Ac3CeK4O8 [No. 166] by r²SCAN+U -> distance between the nearest cerium and oxygen atoms 2.46 Å, distance between the nearest actinium and oxygen atoms 2.52 Å, distance between the nearest potassium and oxygen atoms 2.89 Å
Ta8CN7 [Fm-3m] by r2SCAN -> distance between the nearest tantalum and carbon atoms 2.14 Å, distance between the nearest tantalum and nitrogen atoms 2.20 Å
Cs3Fe2I8 [No. 12] by r²SCAN+U+rVV10 -> distance between the nearest iron and iodine atoms 2.59 Å, distance between the nearest cesium and iodine atoms 3.70 Å
Al5Fe4Rh [No. 47] by r2SCAN -> distance between the nearest iron and aluminum atoms 2.48 Å, distance between the nearest rhodium and aluminum atoms 2.59 Å
Rb3LuSi2O7 [P63/mmc] by r2SCAN -> distance between the nearest silicon and oxygen atoms 1.63 Å, distance between the nearest lutetium and oxygen atoms 2.24 Å, distance between the nearest rubidium and oxygen atoms 2.84 Å
CrS2Sn [No. 166] by r2SCAN -> distance between the nearest chromium and sulfur atoms 2.38 Å, distance between the nearest tin and sulfur atoms 2.74 Å
Ta2TiW5 [No. 139] by r2SCAN -> distance between the nearest tantalum and tungsten atoms 2.77 Å, distance between the nearest titanium and tungsten atoms 2.77 Å, d_NN(W–W) 2.77 Å
CaPPd2Si [No. 107] by r2SCAN -> distance between the nearest silicon and phosphorus atoms 2.23 Å, distance between the nearest palladium and silicon atoms 2.44 Å, distance between the nearest calcium and phosphorus atoms 3.10 Å
C33H20 [No. 82] by r²SCAN+rVV10 -> distance between the nearest carbon and hydrogen atoms 1.07 Å, d_NN(C–C) 1.21 Å
Au2SiSb [R-3m] by r2SCAN -> distance between the nearest gold and silicon atoms 2.58 Å, distance between the nearest gold and antimony atoms 2.88 Å
F2FeN2 [No. 12] by r²SCAN+rVV10 -> d_NN(N–N) 1.08 Å, distance between the nearest iron and fluorine atoms 2.07 Å
BeIr2Ti [No. 225] by r2SCAN -> distance between the nearest iridium and beryllium atoms 2.56 Å, distance between the nearest titanium and iridium atoms 2.56 Å